Computed values

Calculations on BaSrTi2O6 (P4/mmm) (-1.5% biaxial strain in the (001) plane) with PET-OMat-S (machine-learned potential) yield an E(ε) − E(0) of 6.075 meV/atom and an average of the two in-plane principal stresses (tension taken as positive) of -5.261 GPa.

Calculations on AlGa5N6 (Cm) (biaxially strained by +3% in the (100) plane) with GFN1-xTB (tight binding) yield an E(ε) − E(0) of 13.59 meV/atom and an average of the two in-plane principal stresses (tension taken as positive) of 5.412 GPa.

Calculations on SnSiGe2 (P3m1) (-1.2% [11-20] uniaxial strain) with PBE yield an E(ε) − E(0) of 1.200 meV/atom and a σ_uniaxial (tensile > 0) of -1.181 GPa.

Calculations on In7Ga (Cmmm) (+0.75% uniaxial strain along [100]) with PET-OMat-S (machine-learned potential) yield an E(ε) − E(0) of -0.013 meV/atom and a σ_uniaxial (tensile > 0) of -0.092 GPa.

With CHGNet 0.3.0 (machine-learned potential), we obtain for rutile MoO2 (P42/mnm) (+3.6% uniaxial strain along [001], other dimensions held) an E(ε) − E(0) of 11.26 meV/atom and a σ_uniaxial (tensile > 0) of 7.841 GPa.

Calculations on K3As (Fm-3m) (biaxially strained by +1% in the (110) plane) with PBEsol yield an E(ε) − E(0) of 0.647 meV/atom and an average of the two in-plane principal stresses (tension taken as positive) of 0.337 GPa.

With PBE+D3(BJ), we obtain for Si2N2O (Cmc21) (biaxially strained by +2% in the (001) plane) an E(ε) − E(0) of 7.614 meV/atom and an average of the two in-plane principal stresses (tension taken as positive) of 5.155 GPa.

Calculations on HfK2F6 (C2/c) (biaxially strained by +1% in the (001) plane) with PET-OMAD-S (machine-learned potential) yield an E(ε) − E(0) of 0.682 meV/atom and an average of the two in-plane principal stresses (tension taken as positive) of 0.747 GPa.

With PBEsol, we obtain for Ti3Mg2O8 (P63mc) (-1.5% [0001] uniaxial strain) an E(ε) − E(0) of 1.168 meV/atom and a σ_uniaxial (tensile > 0) of -2.196 GPa.

With MACE-MPA-0 (machine-learned potential), we obtain for Cu3Pt (C2/m) (biaxially strained by -1.5% in the (100) plane) an E(ε) − E(0) of 5.788 meV/atom and an average of the two in-plane principal stresses (tension taken as positive) of -4.928 GPa.

With MACE-MPA-0 (machine-learned potential), we obtain for Ge2STe (Cm) (-3% (100) biaxial strain, out-of-plane dimension fixed) an E(ε) − E(0) of 14.38 meV/atom and an average of the two in-plane principal stresses (tension taken as positive) of -3.263 GPa.

With PET-OMat-S+D3(BJ) (machine-learned potential), we obtain for W3MoSe4Te4 (Pmm2) (-1% uniaxial strain along [001]) an E(ε) − E(0) of 0.847 meV/atom and a σ_uniaxial (tensile > 0) of -1.271 GPa.

With r²SCAN+rVV10, we obtain for HfS3 (P21/m) (biaxially strained by +3% in the (001) plane) an E(ε) − E(0) of 16.93 meV/atom and an average of the two in-plane principal stresses (tension taken as positive) of 4.305 GPa.

Calculations on Fe6Co5Ni (Pmmm) (+4.5% shear strain between [010] and [100]) with MEAM (force field) yield an E(ε) − E(0) of 11.36 meV/atom and a shearing stress (τ) of 6.942 GPa.

Calculations on CdRbF3 (Pm-3m) (-2.25% (110) biaxial strain, out-of-plane dimension fixed) with CHGNet 0.3.0+D3(BJ) (machine-learned potential) yield an E(ε) − E(0) of 6.674 meV/atom and an average of the two in-plane principal stresses (tension taken as positive) of -2.998 GPa.

Calculations on TiSiC2 (Cm) (biaxially strained by -1.6% in the (001) plane) with PET-OMat-S (machine-learned potential) yield an E(ε) − E(0) of 6.110 meV/atom and an average of the two in-plane principal stresses (tension taken as positive) of -5.235 GPa.